First-principles data

Formula; Space group; System; Method; Remark; Result
Cu2BaO2; I4_1/amd; uniaxial strain ε = +2% along [001]; rigid-ion Morse (force field); doubtful: it relaxed to a cell whose proportions differ from the given one's by over 8%; "strain energy per atom 2.189 meV atom⁻¹; uniaxial stress (+ tensile, − compressive) 2.139 GPa"
Ni9LaMg2; R-3m; -; LDA (VWN); doubtful; highest spin moment of any atom 0.000 Bohr magnetons